cubic barium disilicide by HSE06 → calculated band gap 0.37 eV [expt.: BaSi2 (phase not stated): band gap 1.3 eV (indirect, approximate)]
TiRhAl5 (P4/mmm), interstitial He by r²SCAN → change in total magnetic moment of the cell on adding one He atom 0.00 μ_B